DFT results

r2SCAN predicts that Au1 Ba3 Ir1 (space group P2<sub>1</sub>/m) has an E<sub>f</sub> of -0.4 eV per atom. r2SCAN+U predicts that Ce1 F8 Li2 U1 (space group I-4) has an E<sub>f</sub> of -3.9 eV per atom. r2SCAN gives Ag5 At1 F4 (space group C2/m) an E<sub>f</sub> of -1.0 eV per atom. r2SCAN+rVV10 gives Ba8 Cl4 P3 Rh1 (space group R-3m) an E<sub>f</sub> of -1.8 eV per atom. r2SCAN gives Ni4 Sc3 Sn2 (space group P-3m1) an E<sub>f</sub> of -0.5 eV per atom. r2SCAN predicts that Pd1 Sn1 Tm1 (space group Pnma) has an E<sub>f</sub> of -1.0 eV per atom. r2SCAN gives Ga1 Mn7 N2 (space group P4/mmm) an E<sub>f</sub> of -0.4 eV per atom. r2SCAN predicts that Ca1 Cd1 O7 P2 (space group P-1) has an E<sub>f</sub> of -2.6 eV per atom. r2SCAN predicts that Bi1 Li2 Sb1 Se4 (space group P2/m) has an E<sub>f</sub> of -0.8 eV per atom. r2SCAN+U gives F11 Ni6 O1 (space group Amm2) an E<sub>f</sub> of -2.1 eV per atom. r2SCAN gives V11 W2 (space group R-3m) an E<sub>f</sub> of 0.0 eV per atom. r2SCAN predicts that Co1 La3 Mg1 (space group Pm-3m) has an E<sub>f</sub> of 0.0 eV per atom. r2SCAN gives Fe1 Ga1 Nb1 (space group P-62m) an E<sub>f</sub> of -0.2 eV per atom. r2SCAN+rVV10 gives As1 Eu2 Na3 Sb2 Sr1 (space group Amm2) an E<sub>f</sub> of -1.0 eV per atom. r2SCAN+rVV10 gives Cl2 Cs1 F2 Sc1 (space group P4/mmm) an E<sub>f</sub> of -3.3 eV per atom. r2SCAN gives Ga1 In1 Mg1 O4 (space group Imma) an E<sub>f</sub> of -2.2 eV per atom. r2SCAN predicts that Ga2 La2 Zn1 (space group C2/m) has an E<sub>f</sub> of -0.6 eV per atom. r2SCAN predicts that Ag5 Ba1 In1 (space group I-4m2) has an E<sub>f</sub> of -0.2 eV per atom. r2SCAN gives As2 Au1 Ni1 (space group P-3m1) an E<sub>f</sub> of -0.1 eV per atom. r2SCAN+rVV10 gives Al1 Cs2 Na1 Sb2 (space group Ibam) an E<sub>f</sub> of -0.6 eV per atom. r2SCAN+rVV10 predicts that TlInZrSe3 (space group P21/m) has an E<sub>f</sub> of -1.0 eV per atom. r2SCAN gives SrPdZn4 (space group Pmma) an E<sub>f</sub> of -0.3 eV per atom. r2SCAN gives Gd3 Li1 S4 (space group Pm-3m) an E<sub>f</sub> of -2.2 eV per atom. r2SCAN gives ordered Mg<sub>0.75</sub>Zn<sub>0.25</sub>Pd (space group I4/mmm) an E<sub>f</sub> of -0.7 eV per atom. r2SCAN gives In1 Pt2 Se3 (space group P-3m1) an E<sub>f</sub> of -0.5 eV per atom. r2SCAN+U predicts that Br6 In2 U1 (space group P2<sub>1</sub>/c) has an E<sub>f</sub> of -1.3 eV per atom. r2SCAN gives VFe2Pt2 (space group C2/m) an E<sub>f</sub> of -0.4 eV per atom. r2SCAN+rVV10 predicts that C9H8S3 (space group P212121) has an E<sub>f</sub> of 0.0 eV per atom. r2SCAN predicts that Nb1 Sn1 V2 (space group P4/mmm) has an E<sub>f</sub> of -0.1 eV per atom. r2SCAN predicts that Nb4 S8 Sc1 (space group P6<sub>3</sub>/mmc) has an E<sub>f</sub> of -1.5 eV per atom. r2SCAN+rVV10 gives Rb3 S3 Si1 (space group C2/m) an E<sub>f</sub> of -1.3 eV per atom. r2SCAN+rVV10 gives Ca2InSbAs (space group P21/m) an E<sub>f</sub> of -1.0 eV per atom.